## As₂Se₃ (amorphous), reaction As-As + HF → As-F + H-As of one molecule with one As-As bond, representative site, As–As bond 2.52 Å, attacked As bound to 2 Se and 1 As, leaving As bound to 2 Se and 1 As at 93° and 106° to the bond
r2SCAN+rVV10 results
remark: a learned potential made the glass; the highest of 3 saddles; a higher saddle may lie on the way
computed supercell bandgap at the Γ point in the transition state: 1.36 eV

## non-crystalline In–Ga–Zn oxide with [In]:[Ga]:[Zn] = 3:1:1, In atom (bonded to 6 O; 3.94 Å from the defect) at interstitial H (charge -1; as H on metal; nearest metals Zn at 1.6 Å, In at 2.3 Å, In at 2.6 Å, Zn at 3.7 Å and Ga at 3.7 Å)
r2SCAN meta-GGA results
remark: not checked against measurements; a learned potential made the glass; usually not the lowest form at this charge; includes a lasting rearrangement of the glass; without the cell's charged background, about 0.2 eV higher per unit of positive charge; with the core hole its sign may differ
initial-state indium 1s core-electron binding energy minus its mean value in the film without defects: -0.19 eV
initial-state In 1s core-level shift (CLS) from the same atom's binding energy in the pristine structure: 0.02 eV